- Au5Cu (space group Cmmm): HSE12s computed band gap 0.00 eV
- (110) cubic NiLuLiGe surface (space group F-43m), 6.5 Å thick film: GGA-PBEsol computed band gap 0.00 eV
- (11-20) C40 titanium disilicide surface, 6.2 Å thick film: HSE computed band gap 0.00 eV [measured: bulk TiSi2 (face-centred orthorhombic, Fddd): band gap = 0 eV (a metal, no gap)]
- (100) tetragonal CuRuCaSi2 surface (space group I-4m2), 11.9 Å thick film: N12 computed band gap 0.00 eV
- (10-10) hexagonal ZnPdY surface (space group P-62m), 18.7 Å thick film: HSE computed band gap 0.00 eV
- (100) orthorhombic Nb5Ti surface (space group Cmmm), 6.9 Å thick film: r²SCAN computed band gap 0.00 eV
- (110) tetragonal AgNbHf2 surface (space group P4/mmm), 7.1 Å thick film: r²SCAN computed band gap 0.00 eV
- (100) tetragonal SnSr2Sb2 surface (space group P4/mbm), 4.1 Å thick film: HSEsol+SOC computed band gap 0.00 eV